DFT (PBE) gives the (10-10) face of intermetallic IrCo (P63/mmc) (thickness t = 4.6 Å) (remark: not the ground state; doubtful) a DOS near EF (about ±0.2 eV) of 1.517 states/eV per atom.

DFT (PBE) predicts that the (110) face of intermetallic NiAu (P4/mmm) (thickness t = 4.2 Å) has a DOS near EF (about ±0.2 eV) of 1.620 states/eV per atom, a spin polarisation of the electronic states near the Fermi level of -76.73 % and a largest local magnetic moment (spin contribution) of 0.585 μ_B.